First-principles data

4H-silicon carbide, pair made of a titanium-for-silicon substitution and a carbon antisite on the silicon site, 4H polytype, charge -1, spin 1/2, on the quasi-cubic site of Si and the quasi-cubic site of Si, about C1 symmetry, nucleus: Si with 4 C at 1.84 to 1.91 Å, 3.01 Å from the atom with the most spin
functional: DFT-HSE06
net spin within the atom's Voronoi cell: 0.008 electrons
site-projected net spin of s character (PAW sphere): 0.001 electrons
integrated d spin density inside the atomic PAW sphere: 0.001 electrons

monoclinic zirconia, pair made of an yttrium-for-zirconium substitution and a nitrogen-for-oxygen substitution, charge -1, spin 1/2, on the O site with 4 Zr at a mean 2.21 Å, about C1 symmetry, nucleus: Zr with 6 O at 2.07 to 2.25 Å and 1 N at 2.25 Å, 2.25 Å from the atom with the most spin
functional: r2SCAN on HSE06 geometries
remark: this charge is never the stable one
net spin within the atom's Voronoi cell: -0.009 electrons

HfO2 (space group Pca21), Al on Hf's site next to Ta on Hf's site, charge +1, spin 1/2, about C1 symmetry, nucleus: Hf with 7 O at 2.01 to 2.33 Å, 2.33 Å from the atom with the most spin
functional: DD-PBE0 on HSE06 geometries
remark: the electron may be partly the host's own
net spin within the atom's Voronoi cell: -0.006 electrons

zinc-blende GaP (space group F-43m), Pd on Ga's site, charge 0, spin 3/2, about Td symmetry, nucleus: Pd with 4 P at 2.36 Å, part of the defect and with the most spin
functional: r2SCAN on HSE06 geometries
remark: the ground state is unsure
net spin within the atom's Voronoi cell: 0.869 electrons

orthorhombic Si₂N₂O (disilicon dinitride oxide) (space group #36), pair made of an oxygen antisite on the nitrogen site and an aluminum-for-silicon substitution, charge -1, spin 1/2, about C1 symmetry, nucleus: Si with 1 O at 1.62 Å and 2 N at 1.74 to 1.75 Å, with the most spin
functional: DFT-HSE06
remark: this charge is never the stable one
net spin within the atom's Voronoi cell: 0.621 electrons
site-projected net spin of s character (PAW sphere): 0.099 electrons
PAW-sphere p spin population of the atom: 0.166 electrons
integrated d spin density inside the atomic PAW sphere: 0.020 electrons

wurtzite GaN (space group P63mc), Be on Ga's site next to Fe on Ga's site, charge -1, spin 5/2, about C1 symmetry, nucleus: Fe with 4 N at 1.95 to 1.99 Å, part of the defect and with the most spin
functional: r2SCAN on HSE06 geometries
net spin within the atom's Voronoi cell: 3.992 electrons

w-aluminum nitride, zirconium-for-aluminum substitution, charge 0, spin 1/2, about Cs symmetry, nucleus: Zr with 5 N at 2.06 to 2.74 Å, part of the defect and with the most spin
functional: DD-PBE0 on HSE06 geometries
net spin within the atom's Voronoi cell: 0.605 electrons

diamond cubic silicon (space group #227), pair made of the oxygen interstitial and a substitutional tellurium dopant, charge +1, spin 1/2, about Cs symmetry, nucleus: Si with 4 Si at 2.35 to 2.36 Å, 5.75 Å from the atom with the most spin, mean of 2 alike, the lower in isotropic coupling's size of 2 such
functional: PBEsol on HSE06 geometries
remark: probably depends on the cell's size
net spin within the atom's Voronoi cell: 0.007 electrons

rutile titanium dioxide (space group #136), ruthenium-for-titanium substitution, charge +1, spin 3/2, about D2h symmetry, nucleus: Ru with 6 O at 1.92 to 1.96 Å, part of the defect and with the most spin
functional: DFT-HSE06
net spin within the atom's Voronoi cell: 2.082 electrons
site-projected net spin of s character (PAW sphere): 0.008 electrons
PAW-sphere p spin population of the atom: 0.006 electrons
integrated d spin density inside the atomic PAW sphere: 2.057 electrons

β-gallium oxide (space group #12), pair made of a magnesium-for-gallium substitution and a hafnium-for-gallium substitution, charge +1, spin 1/2, on the Ga site with 6 O at a mean 2.00 Å and the Ga site with 6 O at a mean 2.00 Å, about C1 symmetry, nucleus: Mg with 6 O at 1.98 to 2.12 Å, part of the defect, 2.12 Å from the atom with the most spin
functional: PBEsol on HSE06 geometries
net spin within the atom's Voronoi cell: -0.003 electrons

HfZrO₄ (HZO) (space group #7), tungsten-for-hafnium substitution, polar orthorhombic phase, Hf and Zr in alternate (001) planes, charge -1, spin 3/2, about C1 symmetry, nucleus: Hf with 7 O at 2.04 to 2.24 Å, 3.42 Å from the atom with the most spin
functional: DFT-HSE06
net spin within the atom's Voronoi cell: 0.006 electrons
integrated d spin density inside the atomic PAW sphere: 0.005 electrons

hexagonal La2O3 (space group P-3m1), Zn on La's site, charge +2, spin 3/2, about C3v symmetry, nucleus: La with 7 O at 2.34 to 2.76 Å, 2.75 Å from the atom with the most spin, mean of 3 alike
functional: DFT-HSE06
remark: a lower, rearranged state exists; the ground state is unsure
net spin within the atom's Voronoi cell: -0.010 electrons
PAW-sphere p spin population of the atom: -0.002 electrons
integrated d spin density inside the atomic PAW sphere: -0.004 electrons
atomic f spin population ρf (PAW sphere): -0.001 electrons